Simulation summary

Calculations on a defect pair of an indium vacancy and a sulfur-on-arsenic substitution in CuAu-I ordered InGaAs$_2$ (#115) (alternating In and Ga (001) layers (actual alloy largely disordered), q = -2, point group Cs) with DFT (r2SCAN) yield a mean distance from S to 2 Ga neighbours (for the defect's S, 64-site cell, one k-point) of 2.408 Å and a net spin moment of 0 μB.